formula; space group; theory; conduction-band effective mass [m_0]
cadmium tin selenide Cd3SnSe5; C222, no. 21; r2SCAN+rVV10; 0.17